First-principles data

With r²SCAN+rVV10, we obtain for Ga2TeSe2 (I41md) a theoretical Kane energy of the transition across the least direct gap of 0.15 eV and a theoretical height of the onset of absorption above the band gap of 0.31 eV.
Calculations on Hg3GeF6 (R-3, no. 148) with DFT-r2SCAN yield a theoretical Kane energy of the transition across the least direct gap of 3.27 eV.
With r²SCAN+rVV10, we obtain for Zn3BeTe4 (P-43m) a theoretical Kane energy of the transition across the least direct gap of 5.09 eV and a theoretical height of the onset of absorption above the band gap of 0.10 eV.
Calculations on scheelite ThGeO4 with DFT-r2SCAN yield a theoretical Kane energy of the transition across the least direct gap of 1.42 eV.
With DFT-r2SCAN, we obtain for hexagonal La2O2S a theoretical Kane energy of the transition across the least direct gap of 0.05 eV.
Calculations on Ca6Ga7Nb3O24 (R-3c, no. 167) with DFT-r2SCAN yield a theoretical Kane energy of the transition across the least direct gap of 0.00 eV.
With DFT-r2SCAN, we obtain for Hg3SiF6 (P2/m, no. 10) a theoretical Kane energy of the transition across the least direct gap of 4.39 eV.
With DFT-r2SCAN, we obtain for Cs3Nb(O2)4 (I-42m) a theoretical Kane energy of the transition across the least direct gap of 0.06 eV.